- slab model of the orthorhombic Pca21 HfO₂ (001) surface (free-standing, 6 cation layers), polar axis along c, 1×2 supercell (52 Å²) with 2 OH⁻ adsorbed on the positive surface and 2 H⁺ on the negative, 1 Zr substituting for Hf in the positive surface's outermost cation layer: LDA on r²SCAN+rVV10 geometries (remark: not checked against measurements; sensitive to the arrangement of H) ΔE_vac(doped) − ΔE_vac(undoped) with ΔE_vac taken as positive minus negative polar face 0.01 eV